r2SCAN+rVV10 gives a polar o-phase (Pca21) HfO2 (010) film with 8 layers of metal ions and vacuum on both sides (polar axis c, with 2 × (O replaced by 2 F) on each face per 26 Å² cell) (remark: not checked against measurements; the k-mesh can miss a band edge) a mean electron affinity χ of the two faces, referenced to the bulk conduction band minimum of 2.74 eV.